Simulation summary

Q: What does DFT-PBEsol give for rhombohedral Ru₅Al₂ (R3̄m, #166) (using the Fe₅Al₂ cell parameters)?
A: The electronic density of states near the Fermi level (within about 0.2 eV) is 0.945 states/eV per atom, the degree of spin polarisation around E_F is 7.55 % and the maximum local spin moment is 0.725 μB.

Q: What does GAM give for Sn2Ge3C (Cm)?
A: The electronic density of states near the Fermi level (within about 0.2 eV) is 0.068 states/eV per atom.

Task: estimate the LDA (VWN) result for ZnPt2In (Pmm2) (+1% biaxial strain in the (010) plane).
Answer: electronic density of states near the Fermi level (within about 0.2 eV) 0.279 states/eV per atom and average electron speed at the Fermi level 10.13 10⁵ m/s

Q: What does DFT-r2SCAN give for hexagonal ScTaN₂ (P6₃/mmc, #194)?
A: The electronic density of states near the Fermi level (within about 0.2 eV) is 0.019 states/eV per atom.

Task: estimate the PBEsol+SOC result for Ba2Cu2CoO2Se2 (I4/mmm).
Answer: electronic density of states near the Fermi level (within about 0.2 eV) 0.555 states/eV per atom, maximum local spin moment 1.975 μB and magnitude of the largest atomic orbital magnetic moment 0.141 μB

Task: estimate the DFT-HSE06 result for cubic Mg₂AuRh (Fm3̄m, #225) (using the Mg₂AuAg cell parameters).
Answer: electronic density of states near the Fermi level (within about 0.2 eV) 0.434 states/eV per atom and average electron speed at the Fermi level 6.925 10⁵ m/s

Task: estimate the DFT-HSE06 result for orthorhombic CrIr₅ (Cmmm, #65) (using the CrCu₅ cell parameters).
Answer: electronic density of states near the Fermi level (within about 0.2 eV) 0.546 states/eV per atom

Q: What does DFT-HSE06 give for Y2AuCuGe2 (P3m1)?
A: The electronic density of states near the Fermi level (within about 0.2 eV) is 0.139 states/eV per atom.

Q: What does r2SCAN+SOC give for cubic ScAuZn₂ (Fm3̄m, #225)?
A: The electronic density of states near the Fermi level (within about 0.2 eV) is 0.276 states/eV per atom and the average electron speed at the Fermi level is 6.682 10⁵ m/s.

Q: What does OFR2 give for trigonal MgIr₂Sn₂ (P3̄m1, #164) (-1.5% biaxial strain parallel to (112̄0))?
A: The electronic density of states near the Fermi level (within about 0.2 eV) is 0.398 states/eV per atom, the E_strain is 6.460 meV atom⁻¹ and the mean in-plane stress (negative in compression) is -3.958 GPa.

Q: What does DFT-r2SCAN give for tetragonal La₄SnSe₃ (I4/mmm, #139) (ε = +1.6% along [100], all other strain components zero)?
A: The electronic density of states near the Fermi level (within about 0.2 eV) is 0.447 states/eV per atom, the E_strain is 3.542 meV atom⁻¹ and the applied uniaxial stress (σ > 0 for tension) is 2.227 GPa.

Task: estimate the HSEsol result for MnRh2Ga (Fm-3m) (+0.75% uniaxial strain along [001]).
Answer: electronic density of states near the Fermi level (within about 0.2 eV) 0.282 states/eV per atom, degree of spin polarisation around E_F 12.77 %, maximum local spin moment 4.162 μB, E_strain 0.458 meV atom⁻¹ and applied uniaxial stress (σ > 0 for tension) 1.510 GPa

Q: What does optB88-vdW give for hexagonal NbS (niobium(II) sulfide) (P6̄m2, #187)?
A: The electronic density of states near the Fermi level (within about 0.2 eV) is 0.651 states/eV per atom and the average electron speed at the Fermi level is 5.353 10⁵ m/s.

Task: estimate the WC result for monoclinic SrZn₂Ge₂ (C2/m, #12).
Answer: electronic density of states near the Fermi level (within about 0.2 eV) 0.169 states/eV per atom

Q: What does DFT-r2SCAN give for orthorhombic Sn₂Si₂CGe₃ (Amm2, #38) (P = 8 GPa)?
A: The electronic density of states near the Fermi level (within about 0.2 eV) is 0.109 states/eV per atom.

Q: What does DFT-PBEsol give for cubic V (vanadium metal) (Im3̄m, #229) (-0.75% [111] uniaxial strain) (remark: doubtful: the average over energy may be far from the value at the Fermi level itself, and can even change the other way)?
A: The electronic density of states near the Fermi level (within about 0.2 eV) is 1.732 states/eV per atom.

Task: estimate the DFT-PBEsol result for SrScPd2Al (I-4m2).
Answer: electronic density of states near the Fermi level (within about 0.2 eV) 0.677 states/eV per atom, shear modulus (VRH average) 23.80 GPa, polycrystalline Young's modulus (Hill) 64.77 GPa, elastic stiffness c11 100.6 GPa, elastic stiffness c12 66.65 GPa and elastic stiffness c13 62.34 GPa

Task: estimate the AM05 result for hexagonal BaPt₃Cu₂ (P6/mmm, #191).
Answer: electronic density of states near the Fermi level (within about 0.2 eV) 0.498 states/eV per atom

Q: What does vdW-DF3-opt2 give for CsCl-type PdLi (Pm3̄m, #221)?
A: The electronic density of states near the Fermi level (within about 0.2 eV) is 0.344 states/eV per atom and the average electron speed at the Fermi level is 7.513 10⁵ m/s.

Task: estimate the TM result for Ti2AgAl3 (Cmmm) (+1.5% biaxial strain in the (010) plane, other dimensions held).
Answer: electronic density of states near the Fermi level (within about 0.2 eV) 0.503 states/eV per atom, E_strain 5.062 meV atom⁻¹ and mean in-plane stress (negative in compression) 3.858 GPa

Task: estimate the DFT (LDA) result for tetragonal Ti₃Ir₂Pt (P4/mmm, #123) (-2.4% biaxial strain parallel to (001)).
Answer: electronic density of states near the Fermi level (within about 0.2 eV) 0.984 states/eV per atom, E_strain 19.22 meV atom⁻¹ and mean in-plane stress (negative in compression) -8.831 GPa

Q: What does r2SCAN+SOC give for Nb2WCN2 (Amm2) (+4.5% shear strain between [010] and [001])?
A: The electronic density of states near the Fermi level (within about 0.2 eV) is 0.144 states/eV per atom, the E_strain is 13.86 meV atom⁻¹ and the tangential stress is 9.277 GPa.

Task: estimate the r2SCAN+rVV10 result for orthorhombic Sr₂AgAuCu₂Si₄ (C222, #21).
Answer: electronic density of states near the Fermi level (within about 0.2 eV) 0.293 states/eV per atom

Q: What does rMS-RPBEl give for hexagonal vanadium disilicide?
A: The electronic density of states near the Fermi level (within about 0.2 eV) is 0.564 states/eV per atom.